{"formula": "uncoated RuAl(110) substrate", "case": "ordered monolayer of the amine C10H6F17N (R-NH2 → RNH2*, R = 1H,1H,2H,2H-perfluorodecyl), Γ = 2.28 molecules nm⁻², 2/cell", "xc": "rev-vdW-DF2", "remark": "r2SCAN+rVV10's magnetism here may be an artefact", "N_gauche in the tails [per cell]": 0, "number of adsorbate–surface bonds averaged over the molecules [per molecule]": 1, "average N(molecule)–Ru(surface) bond distance [Å]": 2.25}